Compound	Space group	Method	Lowest optical-branch frequency at the BZ center (negative for an imaginary mode) [cm^-1]
tetragonal Ag8Ga	I4/mmm	PBEsol	82.64